- Ca2IrB [R3m], C substituting for B, 1 in 13: PBEsol substitutional energy 1.35 eV
- HfZr3Re8 [P3m1]: AM05 electronic DOS in a window of about ±0.4 eV centered on the Fermi energy 0.924 states/eV per atom
- La3Cr2N6 [I4/mmm], (101) surface, 3.7 Å film: r2SCAN electronic DOS in a window of about ±0.2 eV centered on the Fermi energy 0.195 states/eV per atom, spin polarization P close to the Fermi level 100 %
- Ti2N [P-31m], (10-10) surface, 11.8 Å film: MACE-MPA-0 (machine-learned potential) γ_surf 2.43 J m-2